DFT results

Calculations on orthorhombic Sn4C3Ge (Pmm2, No. 25) with rev-vdW-DF2 yield a volume of 19.1 Å³ per atom.

With SevenNet-0 (machine-learned potential), we obtain for tetragonal Sr2ZrRuO6 (P4/mbm, No. 127) a highest zone-centre vibration of the computed cell of 760.7 cm⁻¹ and an energy relative to the I4/m order of 5.621 meV/atom.